Computed values

## substitutional fluorine impurity (F_O) in low-density (4.75 g cm⁻³) amorphous InGaZnO4, at an O site originally bonded to In at 2.11 Å, In at 2.14 Å, In at 2.26 Å
HISS results
remark: a learned potential made the glass; not checked against measurements; one site in one model
transition level (1+/1-) below Ec: -0.28 eV